Simulation summary

| Compound | Symmetry | Case | Theory | E_vac − E_F [eV] |
|---|---|---|---|---|
| WNbO4 | Cmmm | (010) facet, 3.5 Å film | PBEsol | 5.11 |